An In atom (bonded to 7 O at 2.14 to 2.43 Å) in non-crystalline InGaZnO$_{4}$ formed by cooling at 3 kelvin per picosecond (defect-free, melt-quenched sample 2) was studied in HSE06 on r2SCAN geometries (remark: such values missed their lab check, which had only other elements; a learned potential made the glass; the sign means little, as η is near 1), where its QCC C_Q for In-115 equals -154 MHz. Within HSE06 on r2SCAN geometries, an In atom (bonded to 6 O at 2.12 to 2.24 Å) in amorphous InGaZnO_x (In/Ga/Zn molar ratio 2/1/1) (defect-free, melt-quenched sample 1) (remark: such values missed their lab check, which had only other elements; a learned potential made the glass) is found to have a QCC C_Q for In-115 of 129 MHz. An In atom (bonded to 5 O; 3.71 Å from the defect) at an O vacancy (charge +2; the missing O was bonded to 4 In; nearest metals In at 2.2 Å, In at 2.2 Å, In at 2.7 Å, In at 3.4 Å and In at 3.7 Å) in amorphous InGaZnO_x (In/Ga/Zn molar ratio 4/1/1) was studied in HSE06 on r2SCAN geometries (remark: such values missed their lab check, which had only other elements; a learned potential made the glass; includes a lasting rearrangement of the glass; the sign means little, as η is near 1), where its QCC C_Q for In-115 equals -234 MHz. An In atom (bonded to 6 O at 2.03 to 2.52 Å) in amorphous InGaZnO_x (In/Ga/Zn molar ratio 3/1/2) (defect-free, melt-quenched sample 3) was studied in r2SCAN with semicore states (remark: such values missed their lab check, which had only other elements; a learned potential made the glass), where its QCC C_Q for In-115 equals -225 MHz. An In atom (bonded to 5 O; to 6 O without the defect; 2.52 Å from the defect) at an O vacancy holding one H (charge -1; as H on metal; the missing O was bonded to 3 In and 1 Ga; nearest metals In at 2.1 Å, Ga at 2.2 Å, In at 2.5 Å, In at 2.7 Å and In at 3.7 Å) in amorphous In-Ga mixed oxide with a molar In-to-Ga ratio of 3:1 was studied in LAK on r2SCAN geometries (remark: such values missed their lab check, which had only other elements; a learned potential made the glass; it may ionize in a larger cell; metals trap two of the electrons, and in HSE06 such forms are almost never as stable as charge +1), where its QCC C_Q for In-115 equals -282 MHz. Within HSE06 on r2SCAN geometries, an In atom (bonded to 6 O and 1 H; to 6 O without the defect; 2.11 Å from the defect) at interstitial H (charge -1; as H on metal; nearest metals Zn at 1.8 Å, In at 2.0 Å, In at 2.1 Å, Zn at 3.2 Å and In at 3.3 Å) in amorphous InGaZnO_x (In/Ga/Zn molar ratio 10/1/1) (remark: such values missed their lab check, which had only other elements; a learned potential made the glass; usually not the lowest form at this charge) is found to have a QCC C_Q for In-115 of -253 MHz. An In atom (bonded to 5 O at 2.05 to 2.19 Å) in amorphous InGaZnO_x (In/Ga/Zn molar ratio 4/2/3) (defect-free, melt-quenched sample 6) was studied in DFT (r2SCAN) (remark: such values missed their lab check, which had only other elements; a learned potential made the glass), where its QCC C_Q for In-115 equals 231 MHz and its electric field gradient asymmetry parameter equals 0.32. Within HSE06 on r2SCAN geometries, an In atom (bonded to 5 O at 2.03 to 2.28 Å) in amorphous InGaZnO_x (In/Ga/Zn molar ratio 5/1/3) (defect-free, melt-quenched sample 3) (remark: such values missed their lab check, which had only other elements; a learned potential made the glass) is found to have a QCC C_Q for In-115 of 189 MHz. Within LAK on r2SCAN geometries, an In atom (bonded to 5 O at 2.10 to 2.25 Å) in amorphous InGaZnO_x (In/Ga/Zn molar ratio 3/1/1) (defect-free, melt-quenched sample 2) (remark: such values missed their lab check, which had only other elements; a learned potential made the glass) is found to have a QCC C_Q for In-115 of -168 MHz. Within HSE06 on r2SCAN geometries, an In atom (bonded to 5 O; 3.64 Å from the defect) at interstitial H (charge +1; as a hydroxyl; nearest metals In at 2.9 Å, In at 2.9 Å, In at 2.9 Å, In at 3.1 Å and In at 3.1 Å) in amorphous In2O3 (remark: such values missed their lab check, which had only other elements; a learned potential made the glass) is found to have a QCC C_Q for In-115 of 108 MHz. Within DFT (r2SCAN), an In atom (bonded to 5 O at 2.06 to 2.23 Å) in amorphous In-Zn mixed oxide with a molar In-to-Zn ratio of 2:1 (defect-free, melt-quenched sample 2) (remark: such values missed their lab check, which had only other elements; a learned potential made the glass) is found to have a QCC C_Q for In-115 of 227 MHz and an electric field gradient asymmetry parameter of 0.80.